DFT results

Y2Au3Zn4Al (P-4m2) was studied in DFT (r2SCAN), where its colour CIELAB (L*) equals 80, its colour CIELAB (a*) equals 5, its colour CIELAB (b*) equals 13 and its colour CIELAB (C*) equals 14.
Within DFT (r2SCAN), NiZn2Si2 (C2/m) is found to have a unscreened plasma energy of free electrons of 4.73 eV, a least unscreened plasma energy over polarisations of 3.65 eV, a lowest plasmon of 17.29 eV, a sunlight absorbed by an opaque piece of 41 %, a daylight through a 10 nm film of 12 % and a width of hyperbolic range of 0.00 eV.
Pt2RhGe4 (C2/m) was studied in DFT (r2SCAN), where its shear modulus equals 70.1 GPa, its Young's modulus equals 180 GPa, its Poisson ratio equals 0.29, its density equals 11 g/cm³, its hydrostatic bulk modulus equals 136 GPa and its universal anisotropy index equals 0.85.
CaKP3O9 (Pnma) was studied in DFT (r2SCAN), where its mean Bader basin volume (K) equals 21.7 Å³, its mean Bader basin volume (Ca) equals 11.9 Å³, its mean Bader basin volume (P) equals 3.0 Å³ and its mean Bader basin volume (O) equals 18.0 Å³.
Within DFT (r2SCAN), CaSrGe3 (Cmcm) is found to have an interband ε2 (0.5 eV) of 17, an interband ε2 (0.75 eV) of 19, an interband ε2 (1 eV) of 16, an interband ε2 (1.25 eV) of 18, an interband ε2 (1.5 eV) of 15 and an interband ε2 (2 eV) of 18.
Mo2V6Ti (C2/m) was studied in DFT (r2SCAN), where its net moment equals 0.00 μB per atom.
GaAgSr2 (P21/m) was studied in DFT (r2SCAN), where its reflectance (450 nm) equals 40 %, its reflectance (550 nm) equals 50 %, its reflectance (633 nm) equals 60 % and its reflectance (650 nm) equals 61 %.
Within r²SCAN+rVV10, Fr2PtSb2 (Cmcm) is found to have a field gradient Vzz (Sb) of 22.4 ×10²¹ V/m², a field gradient's asymmetry (Sb) of 0.26, a quadrupole coupling size (Sb) of 295 MHz and a highest NQR line (Sb) of 87.3 MHz.
Within r²SCAN shifted to the HSE06 gap, In3LiCs2F12 (R-3m) is found to have an onset of direct absorption at 1 per μm of 6.93 eV, a computed onset above band gap of 0.38 eV, an onset of direct absorption at 10 per μm of 7.64 eV, a direct absorption at 589 nm of 0.00 per μm and an efficiency of an ideal solar cell 0.5 μm thick by direct absorption of 0.0 %.
ZnPt3La2Ge4 (P-4m2) was studied in DFT (r2SCAN), where its electrons per atom (filled shells, La 5d) equals 2.2, its band centre from the Fermi level (filled shells, La 5d) equals -2.74 eV, its electrons per atom (filled shells, La 4f) equals 0.2, its band centre from the Fermi level (filled shells, La 4f) equals -1.92 eV, its electrons per atom (filled shells, Pt 5d) equals 8.9 and its band centre from the Fermi level (filled shells, Pt 5d) equals -3.89 eV.
Within DFT (r2SCAN), FeYBN (P4/nmm) is found to have a shear modulus of 101 GPa, a Young's modulus of 252 GPa, a Poisson ratio of 0.25, a density of 6.09 g/cm³, a hydrostatic bulk modulus of 169 GPa and a universal anisotropy index of 1.3.
Within r²SCAN shifted to the HSE06 gap, LiNaB4O7 (Fdd2) is found to have a refractive index at long wavelengths of 1.57, an electronic permittivity of 2.47, a refractive index at 589 nm of 1.58, a birefringence at long wavelengths of 0.047, a birefringence at 589 nm of 0.048 and a Abbe number of 90.
OsCa2Li3O6 (C2/m) was studied in DFT (r2SCAN), where its net moment equals 0.00 μB per atom.
Within hybrid DFT (HSE06), C14H19N2O2 (Cc) is found to have a sizes of the largest moments within atomic spheres (O) of 0.25 μB and a sizes of the largest moments within atomic spheres (N) of 0.25 μB.
Within DFT (r2SCAN), Nb2VGe6 (C222) is found to have a field gradient Vzz (Nb) of 1.61 ×10²¹ V/m², a field gradient's asymmetry (Nb) of 0.01, a quadrupole coupling size (Nb) of 12.4 MHz, a highest NQR line (Nb) of 2.07 MHz, a field gradient Vzz (V) of 0.78 ×10²¹ V/m² and a field gradient's asymmetry (V) of 0.14.
Within DFT (r2SCAN), BeSO4 (I-4) is found to have a mean electron mass of 0.60 electron masses.
Within DFT (r2SCAN), Bi2PbO6 (P42/mnm) is found to have a mean Bader basin volume (Pb) of 14.7 Å³, a mean Bader basin volume (Bi) of 15.4 Å³ and a mean Bader basin volume (O) of 14.8 Å³.
Within DFT (r2SCAN), Rh4MnGe2 (R-3m) is found to have a bulk modulus of 199 GPa.
Within DFT (r2SCAN), PtFeNb6 (Pm-3) is found to have a mean Bader basin volume (Nb) of 16.0 Å³, a mean Bader basin volume (Fe) of 16.6 Å³ and a mean Bader basin volume (Pt) of 23.2 Å³.
MgMnCl6 (C2) was studied in r²SCAN+U+rVV10, where its elastic constant (C11) equals 52.4 GPa, its elastic constant (C12) equals 16.9 GPa, its elastic constant (C13) equals 5.9 GPa, its elastic constant (C22) equals 54.0 GPa, its elastic constant (C23) equals 4.7 GPa and its elastic constant (C33) equals 26.2 GPa.
Within DFT (r2SCAN), SnNi2Dy6 (Immm) is found to have an interband ε2 (3 eV) of 12 and an interband ε2 (5 eV) of 6.0.
Within r²SCAN+rVV10, Sc(NO3)3 (P21/c) is found to have a bulk over shear modulus of 1.94, a longitudinal sound speed of 4.43 km/s, a transverse sound speed of 2.45 km/s, a mean sound speed of 2.73 km/s, a Debye temperature of 364 K and a minimum lattice thermal conductivity of 1.0 W/(m K).
In4CuCa5 (P4/mmm) was studied in DFT (r2SCAN), where its unscreened plasma energy of free electrons equals 5.72 eV, its least unscreened plasma energy over polarisations equals 5.25 eV, its lowest plasmon equals 10.65 eV, its plasmonic quality −ε1/ε2 at 633 nm equals 0.78, its sunlight absorbed by an opaque piece equals 32 % and its daylight through a 10 nm film equals 41 %.
Y4Pd3Al (Pmm2) was studied in DFT (r2SCAN), where its nearest neighbours (Pd–Al) equals 2.75 Å, its nearest neighbours (Pd–Pd) equals 2.86 Å and its nearest neighbours (Y–Pd) equals 2.88 Å.